Simulation summary

Compound	Space group	System	Functional	Remark	Result
monoclinic ordered Hf₀.₅Zr₀.₅O₂	P2₁, No. 4	B_O, ordered alloy, Wyckoff position 2a, neighbors: 2 Zr + 1 Hf + 1 O, mean distance 2.21 Å	r2SCAN with HSE06 band edges	the host's gap may be too narrow	(−/3−) defect level above the top of the valence band 4.55 eV; (−/3−) defect level below the bottom of the conduction band 1.15 eV
Lu,Nb-codoped polar orthorhombic ZrO₂ (Pca2₁) with 3.12% Lu and 3.12% Nb on the cation sites	-	zero stress, one Zr₃₀LuNbO₆₄ special quasirandom structure (SQS)	r2SCAN+rVV10	-	calculated density 6.166 g/cm^3; effective polar optical phonon frequency 304 1/cm
H-covered Si(001)-2×1, strained by +3.0% in its plane	-	reaction GeH4(g) + H* → GeH3* + H2(g) (exchange with a surface group; the two bonds swap partners) at a surface Si atom, 2.51 nm² surface cell	transition-state theory on rev-vdW-DF2//r2SCAN+rVV10	not checked against measurements; a lower path may exist	decadic logarithm of the rate per available site in 1/s, from the gas phase over the barrier, at 1 Torr and 400 °C -12.6; decadic logarithm of the rate per available site in 1/s, from the gas phase over the barrier, at 1 Torr and 600 °C -8.8; decadic logarithm of the rate per available site in 1/s, from the gas phase over the barrier, at 1 Torr and 800 °C -6.3; decadic logarithm of the rate per available site in 1/s, from the gas phase over the barrier, at 1 Torr and 1000 °C -4.6; common logarithm of the rate constant in s⁻¹ for the adsorbed reactant to cross the barrier at 400 °C -4.9
cubic purple plague	Fm3̄m, No. 225	cleavage along the (110) plane, fluorite structure, cleaved between atomic layers 2.12 Å apart, both surfaces terminated by Au and Al	r2SCAN	-	traction at a rigid opening displacement of 1.4 Å 9.74 GPa; traction at a rigid opening displacement of 1.9 Å 4.38 GPa; traction at a rigid opening displacement of 2.6 Å 1.56 GPa; traction at a rigid opening displacement of 3.6 Å 0.41 GPa
wurtzite Al0.75Sc0.25N with Ga on 16.7% of the cation sites	-	(0001) film at 0% biaxial strain, one quasi-random Al28Sc12Ga8N48 cell	r2SCAN+rVV10	-	V/N_cation 22.79 Å³; c-to-a ratio 1.565; mean dimensionless internal parameter, u 0.3883; half the trace of the in-plane stress tensor (tensile positive) 0.0 GPa
the gas-phase reaction WOBr2 → WBr2 + O	-	-	a collision-limit estimate on r2SCAN-D4//PBE0-D3(BJ) with Lindemann falloff	not checked against measurements; a ground state's spin is unsure	upper bound on the rate constant as log10(k/s⁻¹), 300 °C, 100 Pa N₂ -53.0
amorphous In-Ga-Zn oxide (In:Ga:Zn = 4:2:3)	-	Zn atom (bonded to 4 O; 3.12 Å from the defect) at an O vacancy (charge 0; the missing O was bonded to 1 In, 1 Ga and 1 Zn; nearest metals Ga at 1.6 Å, Zn at 1.7 Å, In at 2.3 Å, In at 3.0 Å and Zn at 3.1 Å)	HSE06 on r2SCAN geometries	such values missed their lab check; a learned potential made the glass; the sign means little, as η is near 1	⁶⁷Zn C_Q 25.9 MHz
the gas-phase dissociation BF2(OH2) → BF(OH2) + F	-	-	ωB97M-V//ωB97X-D3(BJ)	not checked against measurements; a ligand is only loosely held, with no true bond	BDE(0 K) 4.90 eV
clean AlN(101̄0)	-	N atom (bonded to 3 H, and to Al of the surface; donating an H bond to N) of intact adsorbed NH3, 1.08 nm⁻² coverage	r2SCAN on r2SCAN+rVV10 geometries	-	N Bader charge (ground state) -1.44 e; Bader charge on core-ionised N, counting the hole's positive charge -1.35 e; extra electrons in the adsorbate's Bader volumes with the core hole relative to the ground state (overestimate of charge transfer) 0.22
BN	F-43m	Si on B's site, charge +1	r2SCAN	-	Si off-centering distance d_off 0.00 Å
threefold-coordinated Si with two O and one Si neighbours and an unpaired dangling bond, near the SiO₂/Si(110) interface	-	1.4 Å into the amorphous SiO2 from interface 1, total charge 0, reaction: Si-H + HF → Si-F + H2	HISS	one path at one site in one model; not checked against measurements	EIS − [E(neutral passivated site) + E(HF, gas)] -0.26 eV; ΔETS relative to a lone neutral passivated DB and HF gas 1.40 eV; ΔE_rxn (separated reactants → separated products) -1.37 eV
m-hafnia	-	nearest-neighbor F_O–Nᵢ pair, charge +1, spin 1/2, on the O site with 3 Hf at a mean 2.08 Å, about C1 symmetry, nucleus: Hf with 7 O at 2.04 to 2.31 Å and 1 N at 2.78 Å, 2.78 Å from the atom with the most spin	r2SCAN on HSE06 geometries	this charge is never the stable one	local spin population from Voronoi analysis 0.003 electrons
Ir atom inserted into amorphous SiO₂	-	lowest-energy site per supercell, averaged over supercells	DD-PBE0 on r2SCAN geometries	not checked against measurements; a learned potential made the glass	(+/0) defect level above the top of the valence band 5.31 eV; acceptor ionization energy (0/−) 7.50 eV
gaseous Co(CO)⁻	-	triplet, anion of: carbonylcobalt	ωB97X-D3(BJ)	-	zero-point energy 0.189 eV
atomic hydrogen adsorbed on the Ni–Si-terminated (111) surface of NiSi	-	axes b < a < c, 1.3 H atoms/nm², most stable site	rev-vdW-DF2	this method missed its lab check on pure metals	adsorption energy of H relative to ½ H₂(g) (negative = exothermic) -0.63 eV
adatom of hydrogen on the (111)-oriented iridium surface	-	1.7 hydrogen atoms per square nanometre, energetically most favourable site	RPBE on rescaled rev-vdW-DF2 geometries	the same calculation in rev-vdW-DF2 missed its lab check on pure metals	adsorption energy of H relative to ½ H₂(g) (negative = exothermic) -0.36 eV
bixbyite indium(III) oxide	-	As_O	HSE06	the host's gap may be too narrow; not checked against measurements	(3+/+) defect level above the top of the valence band 1.99 eV; (3+/+) defect level below the bottom of the conduction band 0.62 eV
loss of one H atom from adsorbed CH₂C(C)CH₂ to the surface, forming CH₂C(C)CH* and H*, on Al-terminated RuAl(100)	-	-	harmonic transition-state theory on rev-vdW-DF2	this method missed its lab check on barriers	log10 of the forward rate coefficient in s⁻¹ at 200 °C -5.0; log10 of the forward rate coefficient in s⁻¹ at 300 °C -1.8; log10 of the forward rate coefficient in s⁻¹ at 400 °C 0.4; log10 kb (s⁻¹ per site, unit coverages) at 300 °C 9.9
interstitial H in amorphous In-Ga-O with an In/Ga atomic ratio of 1/1	-	180-atom supercell, sample 3	HSE06 + transition-state theory with r2SCAN prefactors	a learned potential made the glass; the activation energy is too high, to judge by measurements	log₁₀(D / cm² s⁻¹) in charge state +1 at 100 °C -20.2; log₁₀(D / cm² s⁻¹) in charge state +1 at 200 °C -16.0; log₁₀(D / cm² s⁻¹) in charge state +1 at 300 °C -13.3; log₁₀(D / cm² s⁻¹) in charge state +1 at 400 °C -11.5
bare Mo(110)	-	reaction TaCl5 → TaCl4* + Cl* at a full inhibitor layer of butanethiol (bound by BuSH → C4H9S* + ½ H2; 5.9 per nm²), less one molecule per cell,, 1.54 nm² cell	r2SCAN+rVV10	not checked against measurements; the top may be a constrained point on the way into the layer	transition-state energy relative to the separated reactants -0.16 eV
a-InGaZnO₄ (low density, 4.75 g/cc)	-	O atom (bonded to 2 In, 1 Ga and 1 Zn; 2.85 Å from the defect) at an O vacancy holding two H (charge +2; as one H on metal and a hydroxyl; the missing O was bonded to 2 In, 1 Ga and 1 Zn; nearest metals Zn at 2.0 Å, Ga at 2.1 Å, In at 2.6 Å, In at 2.7 Å and Ga at 3.3 Å)	HSE06 on r2SCAN geometries	such values missed their lab check; a learned potential made the glass	nuclear quadrupole coupling constant C_Q of ¹⁷O 3.02 MHz
transition state of the gas-phase silylation Nb((CH3)3CN)(N(CH3)2)3 + SiH4 → Nb((CH3)3CN)(N(CH3)2)2(SiH3) + HN(CH3)2	-	on the S = 0 spin surface	ωB97X-D3(BJ)	-	bond-breaking Nb···N distance 2.14 Å; MBO of the breaking Nb–N bond 0.54; bond-breaking H···Si distance 2.00 Å; MBO of the breaking H–Si bond 0.64; forming Nb–Si bond length 4.05 Å; Mayer bond order (MBO) of the Nb–Si bond being formed 0.13
hexagonal germanium	P6₃/mmc, No. 194	interstitial Na at the I3 (T2) stacking fault on (0001), defect charge +1, most favorable bulk site taken as zero	r2SCAN (VASP)	not checked against measurements	site energy at 0.0 Å from the fault center with 6 Ge neighbors 0.016 eV; site energy at 2.9 Å from the fault center with 4 Ge neighbors 0.529 eV; site energy at 3.7 Å from the fault center with 4 Ge neighbors 0.529 eV
Al3Nb	I4/mmm	Nb on Al's site, site of multiplicity 2 and symmetry 4/mmm, D022 structure	RPBE + dilute-defect thermodynamics	not checked against measurements	E_f^eff (300 °C, stoichiometric) 1.62 eV; effective defect formation energy E_f,eff from the local Arrhenius slope of concentration at 300 °C, off-stoichiometric with 0.2 at.% excess Al 3.78 eV; effective defect formation energy E_f,eff from the local Arrhenius slope of concentration at 300 °C, off-stoichiometric with 0.2 at.% excess Nb 0.00 eV